Simulation summary

PBEsol on HSE06 geometries gives bismuth on a lattice site paired with carbon on a lattice site (BiGe–CGe) in diamond-cubic germanium (#227) (at the measured lattice, charge 0, spin 1/2, about C3v symmetry, nucleus: Bi with 1 C at 2.56 Å and 3 Ge at 2.71 to 2.72 Å, part of the defect, 2.56 Å from the atom with the most spin) (remark: the isotropic part lacks core polarization) an isotropic ²⁰⁹Bi hyperfine coupling a of 5135 MHz and an axial ²⁰⁹Bi hyperfine coupling b (A∥ = a + 2b) of 7.03 MHz. r2SCAN on HSE06 geometries gives a bismuth substitutional on silicon (BiSi) in β-silicon nitride (#176) (charge -2, spin 1/2, about Cs symmetry, nucleus: Bi with 4 N at 2.17 to 2.55 Å, part of the defect and with the most spin) (remark: the isotropic part lacks core polarization) an isotropic ²⁰⁹Bi hyperfine coupling a of -1891 MHz and an axial ²⁰⁹Bi hyperfine coupling b (A∥ = a + 2b) of 689 MHz. DD-PBE0 on HSE06 geometries predicts that bismuth on a lattice site paired with carbon on a lattice site (BiSi–CSi) in diamond cubic silicon (charge 0, spin 1/2, about C3v symmetry, nucleus: Bi with 1 C at 2.60 Å and 3 Si at 2.65 Å, part of the defect, 2.6 Å from the atom with the most spin) (remark: the isotropic part lacks core polarization) has an isotropic ²⁰⁹Bi hyperfine coupling a of 6531 MHz and an axial ²⁰⁹Bi hyperfine coupling b (A∥ = a + 2b) of 33.9 MHz.